Calculated properties

crystal; case; theory; remark; result
amorphous Ta2O5; S on O's site, mean over sites, Fermi level at the valence band's top, against orthorhombic S8 and O2 molecules; r²SCAN; "the same calculation in HSE06 failed its lab check; a learned potential made the glass"; "defect formation energy E_f in the +2 charge state 0.27 eV; defect formation energy E_f in the +1 charge state 2.14 eV; defect formation energy E_f in the 0 charge state 3.31 eV; defect formation energy E_f in the -1 charge state 6.97 eV"
amorphous Hf2Si2O5N2; Cl on O's site, mean over sites, Fermi level at the valence band's top, against Cl2 molecules and O2 molecules; HSE06; "this method failed its lab check in oxides; a learned potential made the glass"; defect formation energy E_f in the +1 charge state 1.01 eV
a-O66.67Zr33.33; interstitial nitrogen, arithmetic mean over sites, Fermi level at E_V, with respect to molecular N2; r²SCAN; "the same calculation in HSE06 failed its lab check; a learned potential made the glass"; "defect formation energy E_f in the +1 charge state 1.84 eV; defect formation energy E_f in the 0 charge state 3.49 eV; defect formation energy E_f in the -1 charge state 5.23 eV; defect formation energy E_f in the -2 charge state 7.93 eV; defect formation energy E_f in the -3 charge state 9.70 eV"
a-Ge33.33O66.67; interstitial potassium, averaged over sites, E_F = E_VBM, μ_K from bcc K; r²SCAN; "the same calculation in HSE06 failed its lab check; a learned potential made the glass"; defect formation energy E_f in the +1 charge state -5.83 eV
a-O66.67Te33.33; nitrogen incorporated on the oxygen site, site-averaged, electron reservoir at the VBM and atomic reservoirs of N2 and O2 molecules; r²SCAN; "the same calculation in HSE06 failed its lab check; a learned potential made the glass"; "defect formation energy E_f in the +1 charge state 2.96 eV; defect formation energy E_f in the 0 charge state 4.40 eV; defect formation energy E_f in the -1 charge state 5.04 eV"
a-Al25Hf12.5O62.5; interstitial nitrogen, arithmetic mean over sites, Fermi level at E_V, with respect to molecular N2; r²SCAN; "the same calculation in HSE06 failed its lab check; a learned potential made the glass"; "defect formation energy E_f in the +1 charge state 2.70 eV; defect formation energy E_f in the 0 charge state 3.74 eV; defect formation energy E_f in the -1 charge state 5.32 eV; defect formation energy E_f in the -2 charge state 7.87 eV; defect formation energy E_f in the -3 charge state 9.96 eV"
a-Al25O62.5Si12.5; tungsten incorporated on the aluminum site, site-averaged, E_F at the VBM, referenced to bcc W and fcc Al; r²SCAN; "the same calculation in HSE06 failed its lab check; a learned potential made the glass"; "defect formation energy E_f in the +2 charge state 1.57 eV; defect formation energy E_f in the +1 charge state 3.29 eV; defect formation energy E_f in the 0 charge state 6.14 eV; defect formation energy E_f in the -1 charge state 9.74 eV"
a-Si0.4286N0.5714; chlorine incorporated on the nitrogen site, site-averaged, electron reservoir at the VBM and atomic reservoirs of Cl2 and N2 molecules; HSE06; "this method failed its lab check in oxides; a learned potential made the glass; a lower structure may be missing; the carrier often lies away from the defect"; defect formation energy E_f in the -1 charge state 6.02 eV
a-Hf33.33O66.67; gold incorporated on the hafnium site, site-averaged, E_F at VBM, μ from fcc Au and hcp Hf; r²SCAN; "the same calculation in HSE06 failed its lab check; a learned potential made the glass"; "defect formation energy E_f in the 0 charge state 12.29 eV; defect formation energy E_f in the -1 charge state 12.61 eV; defect formation energy E_f in the -2 charge state 14.81 eV; defect formation energy E_f in the -3 charge state 16.70 eV"
a-O60Sn20Zn20; magnesium incorporated on the zinc site, averaged over sites, E_F − E_v = 0, μ(Mg) = E(hcp Mg) and μ(Zn) = E(hcp Zn) per atom; r²SCAN; "the same calculation in HSE06 failed its lab check; a learned potential made the glass"; "defect formation energy E_f in the +1 charge state -2.56 eV; defect formation energy E_f in the 0 charge state -2.61 eV"
a-O66.67Si33.33; interstitial magnesium, site-averaged, E_F at VBM, referenced to hcp Mg; r²SCAN; "the same calculation in HSE06 failed its lab check; a learned potential made the glass"; "defect formation energy E_f in the +2 charge state -5.70 eV; defect formation energy E_f in the +1 charge state -2.36 eV; defect formation energy E_f in the 0 charge state 1.68 eV"
a-Hf18.18La18.18O63.64; lead incorporated on the hafnium site, site-averaged, E_F at VBM, μ from fcc Pb and hcp Hf; r²SCAN; "the same calculation in HSE06 failed its lab check; a learned potential made the glass"; "defect formation energy E_f in the +1 charge state 8.38 eV; defect formation energy E_f in the 0 charge state 8.46 eV; defect formation energy E_f in the -1 charge state 10.43 eV; defect formation energy E_f in the -2 charge state 11.44 eV"
amorphous Ga2O3; Cl on O's site, mean over sites, Fermi level at the valence band's top, against Cl2 molecules and O2 molecules; HSE06; "this method failed its lab check; a learned potential made the glass; only 3 of 6 sites gave a value; the carrier often lies away from the defect"; defect formation energy E_f in the 0 charge state 4.16 eV
amorphous HfSiO4; Ce on Hf's site, mean over sites, Fermi level at the valence band's top, against fcc Ce and hcp Hf; r²SCAN; "the same calculation in HSE06 failed its lab check; a learned potential made the glass; a lower structure may be missing"; defect formation energy E_f in the -1 charge state 3.39 eV
a-O60Sc40; interstitial fluorine, arithmetic mean over sites, Fermi level at E_V, with respect to molecular F2; HSE06; "this method failed its lab check; a learned potential made the glass"; "defect formation energy E_f in the 0 charge state -1.32 eV; defect formation energy E_f in the -1 charge state -0.36 eV"
a-Al20La20O60; tantalum incorporated on the lanthanum site, averaged over sites, E_F = E_VBM, chemical potentials from bcc Ta and dhcp La; r²SCAN; "the same calculation in HSE06 failed its lab check; a learned potential made the glass"; "defect formation energy E_f in the +2 charge state -1.94 eV; defect formation energy E_f in the +1 charge state 1.25 eV; defect formation energy E_f in the 0 charge state 4.78 eV; defect formation energy E_f in the -1 charge state 8.59 eV"
a-O60Sr20Ti20; interstitial carbon, site average, E_F − E_V = 0, C reference: graphite; r²SCAN; "the same calculation in HSE06 failed its lab check; a learned potential made the glass"; "defect formation energy E_f in the +4 charge state -5.75 eV; defect formation energy E_f in the +3 charge state -3.19 eV; defect formation energy E_f in the +2 charge state -1.90 eV; defect formation energy E_f in the +1 charge state 1.03 eV; defect formation energy E_f in the 0 charge state 3.59 eV; defect formation energy E_f in the -1 charge state 6.52 eV"
a-Al42.86N14.29O42.86; interstitial chlorine, arithmetic mean over sites, Fermi level at E_V, with respect to molecular Cl2; HSE06; "this method failed its lab check in oxides; a learned potential made the glass"; "defect formation energy E_f in the 0 charge state 1.76 eV; defect formation energy E_f in the -1 charge state 3.01 eV"
a-Al40O60; ytterbium incorporated on the aluminum site, averaged over sites, Fermi level at the valence band maximum, both Yb and Al referenced to their fcc phases; r²SCAN; "the same calculation in HSE06 failed its lab check; a learned potential made the glass; a lower structure may be missing"; defect formation energy E_f in the +1 charge state 0.65 eV
a-Al50N50; sulfur incorporated on the nitrogen site, site average, Fermi energy at the valence band edge, μ from orthorhombic solid S8 and N2 molecules; r²SCAN; "the same calculation in HSE06 failed its lab check in oxides; a learned potential made the glass"; "defect formation energy E_f in the +2 charge state 0.24 eV; defect formation energy E_f in the +1 charge state -0.05 eV; defect formation energy E_f in the 0 charge state 2.23 eV; defect formation energy E_f in the -1 charge state 4.60 eV"
a-In40O60; iron incorporated on the indium site, averaged over sites, E_F = E_VBM, chemical potentials from bcc Fe and tetragonal In; r²SCAN; "the same calculation in HSE06 failed its lab check; a learned potential made the glass; only 2 of 6 sites gave a value"; defect formation energy E_f in the -1 charge state 2.97 eV
a-O60Y40; bismuth incorporated on the yttrium site, averaged over sites, E_F = E_VBM, chemical potentials from rhombohedral Bi and hcp Y; r²SCAN; "the same calculation in HSE06 failed its lab check; a learned potential made the glass"; "defect formation energy E_f in the +2 charge state 4.96 eV; defect formation energy E_f in the +1 charge state 5.81 eV; defect formation energy E_f in the 0 charge state 6.37 eV; defect formation energy E_f in the -1 charge state 9.60 eV"
a-La40O60; oxygen self-interstitial, arithmetic mean over sites, Fermi level at E_V, with respect to molecular O2; HSE06; "this method failed its lab check; a learned potential made the glass"; "defect formation energy E_f in the +1 charge state -1.04 eV; defect formation energy E_f in the 0 charge state -0.14 eV; defect formation energy E_f in the -1 charge state 1.89 eV; defect formation energy E_f in the -2 charge state 3.02 eV"
a-N40O20Si40; boron incorporated on the silicon site, site average, Fermi energy at the valence-band edge, reference phases α-rhombohedral B and pure Si; r²SCAN; "the same calculation in HSE06 failed its lab check in oxides; a learned potential made the glass"; "defect formation energy E_f in the 0 charge state 2.43 eV; defect formation energy E_f in the -1 charge state 2.97 eV"